- Mg2Cd4Se5Te [Cm, monoclinic]: DFT (r2SCAN) mean electron mass 0.13 m_e
- Ni3Ge [I4/mmm, tetragonal], (100) face, 3.6 Å slab: hybrid DFT (HSE06) (remark: doubtful: it includes the strain energy of another functional's geometry) surface energy 1.95 J/m2
- GdFe5 [P6/mmm, hexagonal], neutral point defect Va_Fe (8-fold site), 36-atom cell, Fe-rich growth conditions: hybrid DFT (HSE06) (remark: doubtful: it includes the strain energy of another functional's geometry) defect formation energy 1.40 eV
- ZrO2 [Pbcn, orthorhombic]: TASK mean electron mass 1.60 m_e
- Pd6AuSb2 [C2/m, monoclinic]: DFT (PBEsol) density of states within about 0.4 eV of the Fermi level 0.480 states/eV per atom
- AgInZrTe3 [P21/m], (010) surface, 4.1 Å film: HISS calculated band gap 1.80 eV
- OsBiSe [P2_1/c, monoclinic], (010) face, 12.8 Å slab: DFT (r2SCAN) ionization energy 4.64 eV
- PbCdSn2TeSe3 [Pmmm, orthorhombic]: PET-OMat-S (machine-learned potential) volume 28.5 Å³/atom